SnGe4Si [Cm], neutral germanium-on-tin antisite (next to 2 Ge and 2 Si), 36-atom supercell, referenced to the pure elements | DFT (PBEsol) | formation energy -0.12 eV
In6Al7 [R-3m], neutral aluminum monovacancy (6-fold site), Al-rich limit, 26-atom supercell | r2SCAN+SOC (remark: doubtful: it includes the strain energy of another functional's geometry) | formation energy 0.45 eV
YSc3Al2N6 [C2/m], neutral aluminum-on-scandium antisite (site 2 of 2), 36-atom supercell, referenced to the pure elements | MACE-MPA-0 (machine-learned potential) | formation energy 1.98 eV
PdCuGaO4 [Imma], neutral palladium monovacancy, 28-atom supercell, referenced to the pure elements | DFT (r2SCAN) (remark: doubtful) | formation energy 1.91 eV
ordered GaAs0.625Sb0.375 [Pmm2], neutral antimony monovacancy (site 1 of 2), 32-atom supercell, referenced to the pure elements | r2SCAN-L (remark: doubtful: it includes the strain energy of another functional's geometry) | formation energy 2.69 eV
NbMoNi2Al4 [P-4m2], neutral nickel-on-aluminum antisite (next to 4 Al, 4 Nb and 4 Ni), 32-atom supercell, referenced to the pure elements | MACE-MPA-0 (machine-learned potential) | formation energy 0.40 eV
LiMgBN2 [I-4m2], neutral Mg interstitial, 45-atom cell, from the pure elements | DFT (PBEsol) | formation energy 2.30 eV
Rh5PdSe8 [I-4m2], neutral selenium-on-rhodium antisite (6-fold site), 28-atom supercell, referenced to the pure elements | DFT (r2SCAN) | formation energy 2.12 eV
Bi4SeS2 [R-3m], neutral S-on-Se antisite, 28-atom cell, from the pure elements | r2SCAN+D3(BJ) | formation energy -0.06 eV
Mg3Sc4Cu [P4/mmm], neutral magnesium-on-scandium antisite (13-fold site), 32-atom supercell, referenced to the pure elements | optPBE-vdW (remark: doubtful: it includes the strain energy of another functional's geometry) | formation energy 0.15 eV
Sr4AuZn3 [Pmm2], neutral xenon in an interstitial position, 32-atom supercell, referenced to the pure elements | DFT (PBEsol) | formation energy 2.85 eV
CaMg8Al4 [C2/m], neutral calcium-on-magnesium antisite (14-fold site), 26-atom supercell, referenced to the pure elements | DFT (PBEsol) | formation energy -0.08 eV
Al2Se5 [C2/m], neutral selenium monovacancy (3-fold site), Se-rich limit, 42-atom supercell | DFT (LDA) (remark: doubtful: it includes the strain energy of another functional's geometry) | formation energy 3.34 eV
HfZrSSe3 [P2/m], neutral hafnium self-interstitial, 24-atom supercell, referenced to the pure elements | HSE06+D3(BJ) (remark: doubtful: it includes the strain energy of another functional's geometry) | formation energy -1.46 eV
Zr6Pb2O [P4/mnc], neutral oxygen self-interstitial, 36-atom supercell, referenced to the pure elements | DFT (r2SCAN) | formation energy -3.02 eV
ordered YTe0.5Se0.5 [P4mm], neutral selenium monovacancy, 32-atom supercell, referenced to the pure elements | DFT (r2SCAN) | formation energy 4.26 eV
Hf3W3C4Si2 [P3m1], neutral hafnium monovacancy (site 3 of 3), 48-atom supercell, referenced to the pure elements | r2SCAN+SOC (remark: doubtful: it includes the strain energy of another functional's geometry) | formation energy 6.10 eV
GeSi5 [C2], neutral germanium-on-silicon antisite (site 1 of 6), Ge-rich limit, 48-atom supercell | DFT (LDA) (remark: doubtful: it includes the strain energy of another functional's geometry) | formation energy 0.00 eV
LuF3 [Pm-3m], neutral lutetium self-interstitial, Lu-rich limit, 32-atom supercell | DFT (PBEsol) | formation energy 4.10 eV
MgLa2Al [P4/mmm], neutral magnesium-on-aluminum antisite, 32-atom supercell, referenced to the pure elements | PET-OMat-S (machine-learned potential) | formation energy 0.43 eV
ordered Si0.5Sn0.5 [Fmmm], neutral tin monovacancy, Sn-rich limit, 32-atom supercell | DFT (PBEsol) | formation energy 1.37 eV
CaY2Pd [P4/mmm], neutral palladium monovacancy, 32-atom supercell, referenced to the pure elements | DFT (r2SCAN) | formation energy 2.31 eV
Mg2Sc6N [Fm-3m], neutral scandium self-interstitial, 36-atom supercell, referenced to the pure elements | SevenNet-0 (machine-learned potential) | formation energy 1.71 eV
TaNbFe2B2 [Amm2], neutral B vacancy (site 1 of 2), 30-atom cell, from the pure elements | DFT (r2SCAN) | formation energy 2.96 eV
Sn2Si5CGe6 [P1], neutral C-on-Ge antisite (site 5 of 6), 28-atom cell, from the pure elements | DFT (PBEsol) | formation energy 1.82 eV
ordered PtS0.25Se1.75 [P3m1], neutral lithium in an interstitial position, 36-atom supercell, referenced to the pure elements | r2SCAN+D3(BJ) | formation energy -1.14 eV
AuCu14Zn [Amm2], neutral copper monovacancy (site 1 of 7), 48-atom supercell, referenced to the pure elements | DFT (PBEsol) | formation energy 1.32 eV
Ca2Al3Si4 [P2_1], neutral aluminum-on-calcium antisite (18-fold site), 36-atom supercell, referenced to the pure elements | DFT (PBEsol) | formation energy 1.92 eV
L21 ScAg2In, neutral silver monovacancy, 64-atom supercell, referenced to the pure elements | PET-OMAD-S (machine-learned potential) | formation energy 0.66 eV
Li2Cd2PSb [R3m], neutral lithium monovacancy (4-fold site), 24-atom supercell, referenced to the pure elements | hybrid DFT (HSE06) (remark: doubtful: it includes the strain energy of another functional's geometry) | formation energy 1.65 eV
Sc2CoSnO6 [R3], neutral scandium-on-cobalt antisite, 40-atom supercell, referenced to the pure elements | DFT (PBEsol) | formation energy -6.55 eV
Ba6PtAu2Zn [R3], neutral platinum self-interstitial, 30-atom supercell, referenced to the pure elements | hybrid DFT (HSE06) (remark: doubtful: it includes the strain energy of another functional's geometry) | formation energy -1.59 eV